Calculated properties

HSE06-D3(BJ) on r2SCAN+rVV10 geometries gives a bilayer of H-MoSTe (S-Mo-Te from the bottom) midway between AbA BcB and AbA CaC stacking (sites lettered from the bottom, anions in capitals) (remark: not checked against measurements; rough, as the gap is nearly or fully closed; sensitive to the layer spacing, which this method didn't relax) an energy relative to AbA BcB stacking of 44.56 meV per unit cell.
HSE06-D3(BJ) on r2SCAN+rVV10 geometries predicts that a two-layer WSSe stack with atomic planes S, W, Se, Se, W, S from bottom to top, in the intermediate stacking halfway between AbA BcB and AbA CaC (at -2% biaxial strain, sites lettered from the bottom, anions in capitals) (remark: not checked against measurements; sensitive to the layer spacing, which this method didn't relax) has an energy relative to AbA BcB stacking of 25.36 meV per unit cell.
r2SCAN+rVV10 predicts that a two-layer MoSSe stack with atomic planes Se, Mo, S, S, Mo, Se from bottom to top, in the intermediate stacking halfway between AbA BcB and AbA CaC (at -2% biaxial strain, sites lettered from the bottom, anions in capitals) (remark: not checked against measurements) has an energy relative to AbA BcB stacking of 14.70 meV per unit cell and an interlayer spacing d (between the facing atomic planes) of 3.202 angstrom.
optB86b-vdW gives a bilayer of H-WSTe (S-W-Te from the bottom) on H-WSTe (Te-W-S from the bottom) in AbA AbA stacking (sites lettered from the bottom, anions in capitals) (remark: not checked against measurements; sensitive to the choice of valence shells) an energy relative to AbA BcB stacking of 82.74 meV per unit cell and an interlayer spacing d (between the facing atomic planes) of 3.611 angstrom.